DFT results

ScKO2 in R-3m, No. 166 / DFT (r2SCAN) / vibrational free energy (50 K): 57 meV/atom / vibrational free energy (100 K): 55 meV/atom / vibrational free energy (200 K): 46 meV/atom / vibrational free energy (298 K): 29 meV/atom / vibrational free energy (600 K): -62 meV/atom / vibrational free energy (1000 K): -239 meV/atom
Mg4Bi2O9 in P-3c1, No. 165 / DFT (r2SCAN) / vibrational free energy (50 K): 68 meV/atom / vibrational free energy (100 K): 67 meV/atom / vibrational free energy (200 K): 59 meV/atom / vibrational free energy (298 K): 45 meV/atom / vibrational free energy (600 K): -34 meV/atom / vibrational free energy (1000 K): -196 meV/atom
MgTiIrGa in F-43m / DFT (r2SCAN) / vibrational free energy (50 K): 38 meV/atom / vibrational free energy (100 K): 35 meV/atom / vibrational free energy (200 K): 20 meV/atom / vibrational free energy (298 K): -6 meV/atom / vibrational free energy (600 K): -127 meV/atom / vibrational free energy (1000 K): -345 meV/atom
SnAs2O4 in P21/c / DFT (r2SCAN) / vibrational free energy (50 K): 59 meV/atom / vibrational free energy (100 K): 56 meV/atom / vibrational free energy (200 K): 42 meV/atom / vibrational free energy (298 K): 19 meV/atom / vibrational free energy (600 K): -85 meV/atom / vibrational free energy (1000 K): -280 meV/atom
RuV3Zr2 in P63/mmc, No. 194 / DFT (r2SCAN) / vibrational free energy (50 K): 35 meV/atom / vibrational free energy (100 K): 32 meV/atom / vibrational free energy (200 K): 17 meV/atom / vibrational free energy (298 K): -8 meV/atom / vibrational free energy (600 K): -129 meV/atom / vibrational free energy (1000 K): -349 meV/atom
TaGaBa2O6 in Fm-3m, No. 225 / DFT (r2SCAN) / vibrational free energy (50 K): 57 meV/atom / vibrational free energy (100 K): 55 meV/atom / vibrational free energy (200 K): 45 meV/atom / vibrational free energy (298 K): 26 meV/atom / vibrational free energy (600 K): -70 meV/atom / vibrational free energy (1000 K): -255 meV/atom
Ca9In3O2 in C2/m / DFT (r2SCAN) / vibrational free energy (50 K): 30 meV/atom / vibrational free energy (100 K): 25 meV/atom / vibrational free energy (200 K): 4 meV/atom / vibrational free energy (298 K): -27 meV/atom / vibrational free energy (600 K): -167 meV/atom / vibrational free energy (1000 K): -412 meV/atom
Rh2Ba3O9 in R-3c, No. 167 / DFT (r2SCAN) / vibrational free energy (50 K): 57 meV/atom / vibrational free energy (100 K): 54 meV/atom / vibrational free energy (200 K): 42 meV/atom / vibrational free energy (298 K): 21 meV/atom / vibrational free energy (600 K): -81 meV/atom / vibrational free energy (1000 K): -273 meV/atom
taaffeite (Al8BeMg3O16) / DFT (r2SCAN) / vibrational free energy (50 K): 91 meV/atom / vibrational free energy (100 K): 91 meV/atom / vibrational free energy (200 K): 88 meV/atom / vibrational free energy (298 K): 79 meV/atom / vibrational free energy (600 K): 23 meV/atom / vibrational free energy (1000 K): -105 meV/atom
Ag3TaSe3S in R3m / r2SCAN+rVV10 / vibrational free energy (50 K): 25 meV/atom / vibrational free energy (100 K): 18 meV/atom / vibrational free energy (200 K): -8 meV/atom / vibrational free energy (298 K): -46 meV/atom / vibrational free energy (600 K): -204 meV/atom / vibrational free energy (1000 K): -473 meV/atom
ZrSmF7 in P21, No. 4 / DFT (r2SCAN) / vibrational free energy (50 K): 47 meV/atom / vibrational free energy (100 K): 44 meV/atom / vibrational free energy (200 K): 30 meV/atom / vibrational free energy (298 K): 6 meV/atom / vibrational free energy (600 K): -106 meV/atom / vibrational free energy (1000 K): -312 meV/atom
Ba3Ge2N2 in P21/m / r2SCAN+rVV10 / vibrational free energy (50 K): 34 meV/atom / vibrational free energy (100 K): 29 meV/atom / vibrational free energy (200 K): 8 meV/atom / vibrational free energy (298 K): -24 meV/atom / vibrational free energy (600 K): -164 meV/atom / vibrational free energy (1000 K): -407 meV/atom